Si$_2$CGe (11-20) (P3m1, no. 156), film thickness 6.9 Å; DFT (PBE); ionization potential 4.4 eV
bismuth tantalum selenide BiTaSe$_4$ (P2/m, no. 10), sheet, layer count 2; PBE+D3(BJ) (remark: doubtful); mean density of states in a window of roughly ±0.2 eV centred on E$_F$ 0.129 states/eV per atom